DFT results

orthorhombic ordered AlP0.25As0.5Sb0.25 in Pmm2 | PBEsol | aggregate compressional wave velocity VP 5.774 km s⁻¹ | transverse elastic wave velocity in the polycrystal 3.235 km s⁻¹ | elastic Debye temperature θD 373.1 K
Ga2In2PSb3 in R3m | PBE (remark: doubtful: it includes the strain energy of another functional's geometry) | ΔEf -0.1 eV/atom
cubic FeLaBa2O6 in Fm-3m | PBEsol+U | maximum atom-resolved spin moment 2.838 Bohr magnetons
rhombohedral In2CTe in R3m, +1% biaxial strain in the (0001) plane | PBEsol | mean atomic volume 25 Å³ per atom
cubic perovskite TaKO3, -3% biaxial strain in the (001) plane, other dimensions held | PBEsol (remark: doubtful) | reciprocal of the direction-averaged inverse hole effective mass 1.397 m_e
rhombohedral Rh20GdCa3Sb6 in R3m | PBE+U | ΔEf -0.2 eV/atom
BaSnHf2O6 in Amm2, +1.5% uniaxial strain along [100] | PBEsol | calculated direct gap Eg,dir 3.363 eV
HfNi3Si3Ge in Pm | PET-OMat-S (machine-learned potential) | ΔEf -0.4 eV/atom
orthorhombic NiCuF4 in Cmmm, -1.5% uniaxial strain along [100] | PBE (remark: doubtful) | magnetic moment 0.2 μB per atom
monoclinic ordered Mg0.25Zn0.75O in Pc | r2SCAN+rVV10 (remark: doubtful: it includes the strain energy of another functional's geometry) | energy per atom referenced to the Cc atomic arrangement -0.331 meV per atom
rhombohedral CSi3 in R3m, +2.4% biaxial strain in the (0001) plane | PBE | lattice constant a 3.487 Å | lattice parameter c 17.55 Å | density 2.595 g/cm³ | average distance from each atom to its closest neighbor 2.049 Å | shortest Si nearest-neighbour distance 1.925 Å | maximum first-shell Si–neighbour separation r_max 2.353 Å
hcp Co in P63/mmc, at 6 GPa | vdW-DF-cx | magnetic moment 1.5 μB per atom; vs measured: Co (P63/mmc) at ambient pressure: saturation moment per atom 1.72 μB (bulk)